The (100) face of cadmium mercury selenide (Cd3Hg2Se5) (space group I-4m2, tetragonal) (6.5 Å thin film) was studied in DFT (PBEsol), where its E_vac − E_VBM equals 5.4 eV.